{"formula": "CdGeI4", "sg": "Pm", "case": "sheet, 1-layer slab", "xc": "DFT-LDA", "energy of cleavage [J m⁻²]": 0.20}
{"formula": "CdI2-type CoO2", "case": "sheet, 2L", "xc": "r²SCAN+D3(BJ)", "energy of cleavage [J m⁻²]": 0.38}
{"formula": "CuSnO2", "sg": "P4mm", "case": "sheet, 1-layer slab", "xc": "rev-vdW-DF2", "remark": "doubtful", "energy of cleavage [J m⁻²]": 0.26}
{"formula": "γ-GaSe", "sg": "R3m", "case": "sheet, 1-layer slab", "xc": "DFT-LDA", "energy of cleavage [J m⁻²]": 0.15}
{"formula": "ordered PtS0.5Se1.5", "sg": "Cm", "case": "sheet, 2L", "xc": "DFT-LDA", "energy of cleavage [J m⁻²]": 0.49}
{"formula": "Zr3Se2S4", "sg": "P-1", "case": "sheet, 1-layer slab", "xc": "PBE+D3(BJ)", "energy of cleavage [J m⁻²]": 0.41}
{"formula": "ordered SnSe1.25S0.75", "sg": "Cm", "case": "sheet, 2L", "xc": "PET-OMat-S+D3(BJ) (machine-learned potential)", "energy of cleavage [J m⁻²]": 0.36}
{"formula": "YScCl2", "sg": "P2/m", "case": "sheet, 1 layer", "xc": "PBE+D3(BJ)", "energy of cleavage [J m⁻²]": 0.25}
{"formula": "NbSSe", "sg": "P63mc", "case": "sheet, 2 layers", "xc": "r²SCAN", "remark": "doubtful: it includes the strain energy of another functional's geometry", "energy of cleavage [J m⁻²]": 0.02}
{"formula": "InSbSTe2", "sg": "R3m", "case": "sheet, 2 layers", "xc": "MACE-MPA-0+D3(BJ) (machine-learned potential)", "energy of cleavage [J m⁻²]": 0.46}
{"formula": "BiSbSeTe2", "sg": "R3m", "case": "sheet, 2L", "xc": "PBE+D3(BJ)", "energy of cleavage [J m⁻²]": 0.49}
{"formula": "MgSn5O6", "sg": "Pmm2", "case": "sheet, 1 layer", "xc": "r²SCAN+D3(BJ)", "energy of cleavage [J m⁻²]": 0.42}
{"formula": "HfZrSe2Te2", "sg": "C2/m", "case": "sheet, 2 layers", "xc": "rev-vdW-DF2", "energy of cleavage [J m⁻²]": 0.34}
{"formula": "CuSe", "sg": "Pmmn", "case": "sheet, 4 layers", "xc": "PBE+D3(BJ)", "energy of cleavage [J m⁻²]": 0.66}
{"formula": "Hf2ZrSe6", "sg": "C2/m", "case": "sheet, 1-layer slab", "xc": "PBE+D3(BJ)", "energy of cleavage [J m⁻²]": 0.48}
{"formula": "TaSe2", "sg": "P63/mmc", "case": "sheet, 4L", "xc": "PBE+D3(BJ)", "energy of cleavage [J m⁻²]": 0.62}
{"formula": "graphite (C)", "sg": "P63/mmc", "case": "sheet, 2L", "xc": "vdW-DF-cx", "energy of cleavage [J m⁻²]": 0.52}
{"formula": "As2Se3", "sg": "P21/c", "case": "sheet, 1-layer slab", "xc": "SevenNet-0+D3(BJ) (machine-learned potential)", "remark": "doubtful: it relaxed to a cell whose proportions differ from the given one's by over 8%", "energy of cleavage [J m⁻²]": 0.43}
{"formula": "MoSTe", "sg": "R3m", "case": "sheet, 4 layers", "xc": "DFT-LDA", "energy of cleavage [J m⁻²]": 0.44}
{"formula": "GaAlO3", "sg": "R3m", "case": "sheet, 2L", "xc": "PET-OMAD-S+D3(BJ) (machine-learned potential)", "remark": "doubtful: the reference from which the result counts may be unsound", "energy of cleavage [J m⁻²]": 1.25}
{"formula": "α-GeSe", "sg": "Pnma", "case": "sheet, 3L", "xc": "DFT-LDA", "energy of cleavage [J m⁻²]": 0.47}
{"formula": "beta-GaTe", "case": "sheet, 3L", "xc": "PBE+D3(BJ)", "energy of cleavage [J m⁻²]": 0.31}
{"formula": "Hg2PBr", "sg": "R3m", "case": "sheet, 1-layer slab", "xc": "PBE+D3(BJ)", "energy of cleavage [J m⁻²]": 0.31}
{"formula": "BeCl2", "sg": "P-3m1", "case": "sheet, 1-layer slab", "xc": "MACE-MPA-0+D3(BJ) (machine-learned potential)", "energy of cleavage [J m⁻²]": 0.20}